{"compound": "amorphous WO3 with 4.1 × 10¹⁴ OH/cm² (model of W native oxide)", "system": "MoCl5 adsorbed on a full inhibitor layer of trimethoxy(propyl)silane (bound by Si(nPr)(OMe)3 + H* → SiC5H13O2* + CH4O; 2.0 per nm²), 1.46 nm² slab cell, gas phase at 10 Pa", "method": "transition-state theory on rev-vdW-DF2//r²SCAN+rVV10", "remark": "not checked against measurements; one patch of a glass that a learned potential made; with estimated vibrations", "base-10 logarithm of the equilibrium fractional coverage of the intact adsorbate at 400 °C, without reactions": -9.8}
{"compound": "amorphous SiO2 with 4.1 OH/nm²", "system": "H2O adsorbed on a full inhibitor layer of butyltrihydroxysilane (bound by Si(nBu)(OH)3 + H* → SiC4H11O2* + H2O; 2.8 per nm²), 1.45 nm² supercell", "method": "r²SCAN+rVV10", "remark": "one patch of a glass that a learned potential made; the slab has a lower form", "change in the cell's dipole moment on adsorption (positive if its positive end points outward) [e Å]": -0.12, "zero-point energy (ZPE) contribution to the adsorption energy [eV]": 0.10, "ΔS_ads (harmonic, 250 °C, 1 bar) [J/(mol K)]": -144}
{"compound": "pristine TiN(100)", "system": "reaction Mo(CO)6 → Mo(CO)5* + CO* at a full inhibitor layer of benzenethiol (bound by PhSH → C6H5S* + ½ H2; 2.8 per nm²), 1.78 nm² slab cell, gas phase at 10 Pa", "method": "transition-state theory on r²SCAN+rVV10", "remark": "not checked against measurements; from a constrained structure, not a true saddle; its electronic state is in doubt; the inhibitors move aside, over an unknown barrier; the product can fall back, so it assumes a further step that takes 1 s; with estimated vibrations", "log10 of the net rate per site in s⁻¹ at 150 °C, for this reaction in the absence of competing ones": -17.1, "log10 of the net rate per site in s⁻¹ at 250 °C, for this reaction in the absence of competing ones": -16.9, "log10 of the net rate per site in s⁻¹ at 350 °C, for this reaction in the absence of competing ones": -16.7}
{"compound": "bare W(110)", "system": "tetrakis(dimethylamido)hafnium adsorbed on a full inhibitor layer of octylphosphonic acid (bound by OctPO3H2 → PC8H18O3* + ½ H2; 5.4 per nm²), less one molecule per cell,, 1.48 nm² cell, gas at 10 Pa", "method": "transition-state theory on rev-vdW-DF2//r²SCAN+rVV10", "remark": "not checked against measurements; the reference layer relaxed to a lower form; with estimated vibrations", "base-10 logarithm of the equilibrium fractional coverage of the intact adsorbate at 250 °C, without reactions": -11.5}
{"compound": "amorphous HfO2 at 6.7 OH·nm⁻² bearing the O-Ru(EtCp)* species left when Ru(EtCp)(dmpd) reacts with O-H* and loses its dmpd ligand as Hdmpd", "system": "reaction Ru(EtCp)* + H2 → RuH(EtCp)* + H* (with that H on an atom that held the fragment), 1.19 nm² supercell", "method": "optB88-vdW//r²SCAN+rVV10", "remark": "not checked against measurements; an approximate top, which may be no true saddle; one patch of a glass that a learned potential made; the reference surface relaxed to a lower form", "transition-state level, with the zero of energy at the separated reactants [eV]": 0.47}
{"compound": "bare Ru(0001)", "system": "reaction AlHMe2 → AlCH4* + CH2* + H* (in which further bonds part too; AlHMe2 = hydridodimethylaluminium), 1.01 nm² cell", "method": "optB88-vdW//r²SCAN+rVV10", "remark": "not checked against measurements", "reaction energy from the separated reactants to the adsorbed products [eV]": -3.23}
{"compound": "β-Si3N4(0001) with Cl and NH coverages of 6.0 and 6.0 nm⁻²", "system": "reaction Ru(dmbd)(CO)3 → Ru(dmbd)(CO)2* + CO (Ru(dmbd)(CO)3 = tricarbonyl(2,3-dimethylbutadiene)ruthenium), 1.50 nm² slab cell, gas phase at 10 Pa", "method": "transition-state theory on optB88-vdW//r²SCAN+rVV10", "remark": "r2SCAN+rVV10 missed its lab check on sticking probabilities", "Arrhenius activation energy Ea with the adsorbed state as initial state, T = 250 °C [eV]": 1.54, "common logarithm of the forward reaction rate coefficient (per second, from the adsorbed state) at 250 °C": -1.2, "log10 of the backward rate constant (s⁻¹) at 250 °C": 11.0, "log10 of the probability of reaction per gas-surface collision at 250 °C": -14.2}
{"compound": "clean Cu(110)", "system": "reaction [C6H6N]* + MoCl5 → Cl* + [C6H6N]MoCl4* at a full inhibitor layer of aniline (bound by aniline → C6H6N* + ½ H2; 3.7 per nm²), 1.08 nm² supercell", "method": "r²SCAN+rVV10", "remark": "not checked against measurements; a lower path may exist; an unconfirmed saddle; the adsorbed precursor is ionized, so this holds only at about one per cell", "activation barrier from the adsorbed state [eV]": 0.51}
{"compound": "clean Co(0001)", "system": "H2 adsorbed on a full inhibitor layer of 3-hexyne (bound by hexyne → C6H9* + ½ H2; 3.4 per nm²), 1.47 nm² supercell", "method": "optB88-vdW//r²SCAN+rVV10", "remark": "r2SCAN+rVV10 missed its lab check on layers' densities and losses", "molecular adsorption energy, E(surface + molecule) − E(surface) − E(molecule) [eV]": -0.08}
{"compound": "bare c-TaN(100) (distorted)", "system": "reaction MoO2Cl2 → MoO2Cl* + Cl* at a full inhibitor layer of bis(dimethylamino)dimethylsilane (bound by SiMe2(NMe2)2 → SiC4H12N* + C2H6N*; 1.3 per nm²), less one molecule per cell,, 1.54 nm² slab cell, gas phase at 10 Pa", "method": "transition-state theory on r²SCAN+rVV10", "remark": "not checked against measurements; its electronic state is in doubt; the ideal slab's distortion is peculiar to this cell; with estimated vibrations", "log10 of the probability of reaction per gas-surface collision at 400 °C": 0.0}
{"compound": "amorphous-like RuO2 layer on Ru(0001) with 3.8 surface OH per nm² (modelling Ru's native oxide)", "system": "isopropoxodimethylaluminium adsorbed, 1.57 nm² slab cell, gas phase at 10 Pa", "method": "transition-state theory on optB88-vdW//r²SCAN+rVV10", "remark": "not checked against measurements; a lower, reacted state exists; its electronic state is in doubt; one patch of a glass that a learned potential made; the adsorbed molecule has a nearly broken bond; the reference surface relaxed to a lower form", "base-10 logarithm of the equilibrium fractional coverage of the intact adsorbate at 250 °C, without reactions": 0.0}
{"compound": "bare Mo(110)", "system": "reaction Ta(NtBu)(NMe2)3 → Ta(NtBu)(NMe2)2* + NMe2* (Ta(NtBu)(NMe2)3 = (tert-butylimido)tris(dimethylamido)tantalum) at a full inhibitor layer of butanethiol (bound by BuSH → C4H9S* + ½ H2; 5.9 per nm²), 1.54 nm² cell, gas at 10 Pa", "method": "transition-state theory on rev-vdW-DF2//r²SCAN+rVV10", "remark": "not checked against measurements; from a constrained structure, not a true saddle; with estimated vibrations", "common logarithm of the forward reaction rate coefficient (per second, from the adsorbed state) at 250 °C": -69.9}
{"compound": "bare noncrystalline Al2O3", "system": "reaction [C6H5N]H* + Ru(EtCp)2 → [C6H5N]Ru(EtCp)* + EtCpH (Ru(EtCp)2 = bis(ethylcyclopentadienyl)ruthenium) at a full inhibitor layer of aniline (bound by aniline → C6H6N* + H*; 2.7 per nm²), 1.11 nm² slab cell, gas phase at 10 Pa", "method": "transition-state theory on HSE06-D3(BJ)//r²SCAN+rVV10", "remark": "not checked against measurements; an unconfirmed saddle; one patch of a glass that a learned potential made; the separated products may be too high; with estimated vibrations", "log10 of the net rate per site in s⁻¹ at 150 °C, for this reaction in the absence of competing ones": -34.0, "log10 of the net rate per site in s⁻¹ at 250 °C, for this reaction in the absence of competing ones": -26.1, "log10 of the net rate per site in s⁻¹ at 350 °C, for this reaction in the absence of competing ones": -22.0}
{"compound": "Si0.5Ge0.5(100) with OH on each dimer's Si and H on its Ge, on alternate sides of the row", "system": "MoF6 adsorbed, 1.22 nm² slab cell, gas phase at 10 Pa", "method": "transition-state theory on HSE06-D3(BJ)//r²SCAN+rVV10", "remark": "not checked against measurements; an electron probably moves on adsorption; its electronic state is in doubt; one random arrangement of the alloy", "base-10 logarithm of the equilibrium fractional coverage of the intact adsorbate at 250 °C, without reactions": -1.9}
{"compound": "native oxide of molybdenum, modeled as amorphous MoO3 with 4.1 OH per nm²", "system": "reaction O-H* + MoCl5 → O-MoCl4* + HCl at a full inhibitor layer of (dimethylamino)trimethylsilane (bound by SiMe3(NMe2) + H* → SiC3H9* + C2H7N; 2.7 per nm²), less one molecule per cell,, 1.46 nm² slab cell, gas phase at 10 Pa", "method": "transition-state theory on rev-vdW-DF2//r²SCAN+rVV10", "remark": "not checked against measurements; from a constrained structure, not a true saddle; one patch of a glass that a learned potential made; the products lie above the transition state; with estimated vibrations", "log10 of the net rate per site in s⁻¹ at 250 °C, for this reaction in the absence of competing ones": 2.2, "log10 of the net rate per site in s⁻¹ at 400 °C, for this reaction in the absence of competing ones": 1.7, "log10 of the net rate per site in s⁻¹ at 550 °C, for this reaction in the absence of competing ones": 1.4}
{"compound": "hexagonal La2O3(0001) surface with a hydroxyl density of 10.0 OH/nm²", "system": "tetrakis(dimethylamido)hafnium adsorbed on a full inhibitor layer of butanethiol (bound by BuSH + OH* → C4H9S* + H2O; 5.8 per nm²), 1.20 nm² slab cell, gas phase at 10 Pa", "method": "transition-state theory on ωB97M-V//r²SCAN+rVV10", "remark": "not checked against measurements; the slab has a lower form; the surface has many forms, and lower ones may exist; with estimated vibrations", "base-10 logarithm of the equilibrium fractional coverage of the intact adsorbate at 250 °C, without reactions": -9.4}